Computed values

Q: What does r2SCAN+rVV10 with HSE06 band edges give for a monoclinic HfZrO$_{4}$ (001) [ferroelectric hafnia (100)]/BaTe (100) heterostructure?
A: The VBO (HfZrO$_{4}$ − BaTe) is -3.08 eV and the CBO (HfZrO$_{4}$ − BaTe) is 0.592 eV.

Q: What does r2SCAN+rVV10 with HSE06 band edges give for a SrF$_{2}$ (111)/NaBr (100) heterostructure?
A: The VBO (SrF$_{2}$ − NaBr) is -2.84 eV and the CBO (SrF$_{2}$ − NaBr) is 0.896 eV.

Task: estimate the r2SCAN+rVV10 with HSE06 band edges result for a Ca$_{3}$BiN (110)/hexagonal CdS (11$\bar{2}$0) heterostructure.
Answer: VBO (Ca$_{3}$BiN − CdS) 2.66 eV and CBO (Ca$_{3}$BiN − CdS) 1.17 eV

Q: What does r2SCAN+rVV10 with HSE06 band edges give for Fm-3m Ar(110) on F-43m SiC(110)?
A: The VBO (Ar − SiC) is -4.53 eV and the CBO (Ar − SiC) is 3.66 eV.

Q: What does r2SCAN+rVV10 with HSE06 band edges give for a BaF$_{2}$ (111)/hexagonal CdS (0001)A heterostructure, fit 2?
A: The VBO (BaF$_{2}$ − CdS) is -4.16 eV and the CBO (BaF$_{2}$ − CdS) is 2.49 eV.

Task: estimate the r2SCAN+rVV10 with HSE06 band edges result for a MgSiN$_{2}$ (100)/hexagonal GaN (10$\bar{1}$0) heterostructure.
Answer: VBO (MgSiN$_{2}$ − GaN) -0.726 eV and CBO (MgSiN$_{2}$ − GaN) 1.66 eV

Task: estimate the r2SCAN+rVV10 with HSE06 band edges result for a BaS (100)/TiO$_{2}$ (100) (P4$_{2}$/mnm) heterostructure.
Answer: VBO (BaS − TiO$_{2}$) 2.56 eV and CBO (BaS − TiO$_{2}$) 2.25 eV

Q: What does r2SCAN+rVV10 with HSE06 band edges give for Fm-3m Li2O(111) on P63mc GaN(0001)A?
A: The VBO (Li$_{2}$O − GaN) is -1.28 eV and the CBO (Li$_{2}$O − GaN) is 2.19 eV.